First-principles data

β-silicon nitride, interstitial rhodium, total magnetic moment 1 μB for q = 0 and 0 μB for q = -1
functional: HSE
mass-weighted displacement ΔQ between charge states 0 and -1: 4.87 amu^½ Å
max. atomic displacement, 0/-1: 0.45 angstrom

4H-SiC [P63mc], interstitial C next to interstitial O, 4H polytype, charge -1, spin 1/2, about Cs symmetry, nucleus: Si with 4 C at 1.76 to 1.89 Å, 1.76 Å from the atom with the most spin
functional: DD-PBE0 on HSE06 geometries
spin density integrated over the atom's Voronoi cell: 0.013 electrons

outward diffusion of H at the ferromagnetic Ni(111) surface, 2.1 H atoms/nm², from its most stable site up to 2.15 Å deep to that on the surface
functional: BEEF-vdW on rescaled rev-vdW-DF2 geometries
overall ΔE‡ (no ZPE correction): 0.09 eV

free-standing HfO2 slab (parent phase: polar orthorhombic Pca21, orientation: (011), cation layers: 8), polar axis [001], clean surfaces, cell relaxed in plane, unrelaxed areas, surfaces named by the polarization before relaxation
functional: one-shot HSE06 on r²SCAN+rVV10 orbitals and geometries
remark: not checked against measurements; the film left that phase as it relaxed, and what it became depends on the search; the k-mesh can miss a band edge
ionisation potential at the positive polar surface: 7.63 eV
ionization energy of the negative polar surface: 7.63 eV
electron affinity (positive polarization face): 1.72 eV
P− surface electron affinity: 1.72 eV
calculated band gap (counting any surface states): 5.9 eV

aqueous conversion of [Fe(C6H4O2)(OH)(H2O)3] (distorted octahedral, sextet, ligand bound by 2 phenolic O) to [Fe(C6H5O2)(OH)2(H2O)3] (octahedral, sextet, ligand bound by 1 phenolic O, protonated at phenolic O), balanced by liquid water; ligand, in any protonation state: catecholate
functional: PBE0-D3(BJ)/SMD//B3LYP-D4 with no outer waters
remark: not checked against measurements
Gibbs energy change under standard-state conditions at 25 °C: 23.0 kJ/mol

MoP [P-6m2], free-standing 1.21 nm diameter [2-1-10] nanowire, 26 atoms per repeat, as Mo13P13
functional: PBEsol on rescaled r²SCAN geometries
remark: this method missed its lab check on elements' work functions
work function: 4.51 eV

Laves phase Mg2Cu3Si, structure optimized with r2SCAN
functional: HSE06 + Boltzmann transport with a constant mean free path
remark: not checked against measurements
three-axis-averaged transverse orbital Δρ/ρ(0) at Bℓ = 100 T nm (ℓ the mean free path): 2.1 %
three-axis-averaged transverse orbital Δρ/ρ(0) at Bℓ = 1000 T nm (ℓ the mean free path): 50 %
three-axis-averaged longitudinal orbital magnetoresistance at Bλ = 100 T·nm: 0.75 %
three-axis-averaged longitudinal orbital magnetoresistance at Bλ = 1000 T·nm: 19 %

Fe–Ta pair (neutral atoms, isolated), putative electronic ground state
functional: scalar-relativistic r²SCAN
highest occupied molecular orbital energy at a separation of 1.3 Å: -3.44 eV
highest occupied molecular orbital energy at a separation of 1.4 Å: -3.48 eV
highest occupied molecular orbital energy at a separation of 1.5 Å: -3.54 eV
highest occupied molecular orbital energy at a separation of 1.6 Å: -3.60 eV
highest occupied molecular orbital energy at a separation of 1.8 Å: -3.75 eV

the reaction Sc(C2H4)Cp2* → ScCp2* + C2H4* on Al/Sc-terminated Al3Sc(111)
functional: RPBE//rev-vdW-DF2
remark: this method puts whole depositions too far uphill
ΔE of reaction with adsorbates at infinite separation: 0.25 eV

gas-phase reaction TiCl(OiPr)3 → TiCl(OiPr)2 + OiPr
functional: PBE0-D3(BJ)
initial-state Ti-O bond length for the ligand that is lost: 1.771 angstrom
Wiberg-Mayer bond order to the leaving group (total): 1.05
compliance-based force constant of the bond that breaks: 384 N/m
q_Bader(leaving ligand) in the reactant: -0.53 e
D_e (frozen fragment geometries): 452 kJ/mol

antipolar orthorhombic (Pbca) HfO2 doped with 3.12 cat.% Ca, charge-compensated by oxygen vacancies on 1.56% of the O sites, -1% biaxial strain relative to the polar phase's (111) plane, lowest-energy orientation for this phase, one Hf31CaO63 SQS cell
functional: r²SCAN+rVV10
mean Bader net atomic charge on calcium: 1.57 e
mean Bader net atomic charge on hafnium: 2.73 e
mean Bader net atomic charge on oxygen: -1.37 e

H2S adsorbed on Ru(0001), with a quarter layer of O in hcp hollows (2×2), coverage 0.99 per nm², intact
functional: rev-vdW-DF2
remark: not checked against measurements
energy of adsorption, negative when adsorption is favorable: -1.29 eV

bare non-crystalline InGaZnO4, surface Zn atom (bonded to H and 3 O; 1.7 Å below the adsorbate-free surface's top heavy atom) beside intact adsorbed SiHMe3, θ = 0.86 nm⁻²
functional: r²SCAN on r²SCAN+rVV10 geometries
remark: one small patch, and a learned potential made the glass; at best metastable, as a reacted form is lower
initial-state Bader charge of Zn (no core hole): 1.24 e
Bader charge of Zn with the core hole (hole charge included): 1.81 e

a-SiO2 with a surface OH coverage of 4.1 per nm², reaction O-H* + RuO4 → O-RuO3(OH)* at a full inhibitor layer of butyltrihydroxysilane (bound by Si(nBu)(OH)3 + H* → SiC4H11O2* + H2O; 2.8 per nm²), cell footprint 1.45 nm²
functional: optB88-vdW//r²SCAN+rVV10
remark: not checked against measurements; one patch of a glass that a learned potential made; the slab has a lower form
energy of the transition state with respect to the separated reactants: 0.99 eV
reaction barrier from the adsorbed state: 1.50 eV
inhibitor-induced shift in transition-state energy (inhibited minus uninhibited surface, each at its best site): 0.46 eV
E(adsorbed products) − E(separated reactants): 0.78 eV

the gas-phase reaction GaMe2(nPr) → GaHMe2 + propene
functional: ωB97M(2)//PBE0-D3(BJ)
remark: not checked against measurements
enthalpy of reaction at 298 K: 104.0 kJ/mol

the gas-phase reaction ZnMe(OSiH3) → ZnMe + OSiH3
functional: r²SCAN-D4//PBE0-D3(BJ)
remark: not checked against measurements
BDE at 298 K: 434.7 kJ/mol